First-principles data

compound; space group; theory; average DOS within approximately ±0.2 eV of the Fermi level [states/eV per atom]; spin polarization near the Fermi level [%]; maximum local spin moment [μB]
hafnium manganese phosphide HfMnP; #129; DFT-PBE; 0.439; -32.06; 1.771